A Ta dopant on a Ti site (site 2 of 2) in HfTi4Se10 (P-3m1, trigonal) (1/12 substitution) was studied in PBE+D3(BJ), where its ΔE_sub equals 0.93 eV.

Zn2InAl3O8 (Cm) was studied in MACE-MPA-0+D3(BJ) (machine-learned potential), where its mean atomic volume equals 10.6 Å³/atom.